trigonal Cs2ThF6 (space group P-3, no. 147)
functional: PBEsol
formation energy per atom: -3.53 eV atom⁻¹

triclinic Na3AgCu2O6 (space group P-1, no. 2)
functional: HSE06
calculated smallest direct gap: 2.55 eV

orthorhombic HfFe6Be6 (space group Immm, no. 71)
functional: r2SCAN
volume: 10.5 Å^3/atom

antiperovskite Co3AlC
functional: r2SCAN
shear modulus μ: 122.3 GPa
Young's modulus: 310 GPa